First-principles data

a learned potential, Reuss's bound at 300 K, on a structure that the potential relaxed and DFT didn't predicts that ZnIn5O8 (F-43m) has a Reuss bulk modulus at 300 K by a learned potential of 152.4 GPa.
In the lab, YS (Fm-3m) shows a bulk modulus of 93 GPa. a learned potential, Reuss's bound at 300 K, on a structure that the potential relaxed and DFT didn't predicts that yttrium sulfide (YS) (Fm-3m) has a Reuss bulk modulus at 300 K by a learned potential of 104.3 GPa.
a learned potential, Reuss's bound at 300 K, on a structure that the potential relaxed and DFT didn't predicts that Cu2Sb-type MnAlGe (P4/nmm) has a Reuss bulk modulus at 300 K by a learned potential of 106.5 GPa.
As measured, Al2O3 (R-3c) has a bulk modulus of 252 GPa (corundum). a learned potential, Reuss's bound at 300 K, on a structure that the potential relaxed and DFT didn't predicts that Al2O3 (R-3c) has a Reuss bulk modulus at 300 K by a learned potential of 254.2 GPa.
a learned potential, Reuss's bound at 300 K, on a structure that the potential relaxed and DFT didn't predicts that niobium carbide (Nb2C) (P-3m1) has a Reuss bulk modulus at 300 K by a learned potential of 232.7 GPa.
a learned potential, Reuss's bound at 300 K, on a structure that the potential relaxed and DFT didn't gives vanadium ruthenium germanide (V2Ru2Ge) (R-3m) a Reuss bulk modulus at 300 K by a learned potential of 231.2 GPa.
a learned potential, Reuss's bound at 300 K, on a structure that the potential relaxed and DFT didn't predicts that LaMg3Ga2 (C2/m) has a Reuss bulk modulus at 300 K by a learned potential of 51.4 GPa.
Experimentally, ZrC (Fm-3m) has a bulk modulus of 206 GPa (298 K). a learned potential, Reuss's bound at 300 K, on a structure that the potential relaxed and DFT didn't predicts that rock-salt ZrC has a Reuss bulk modulus at 300 K by a learned potential of 232.6 GPa.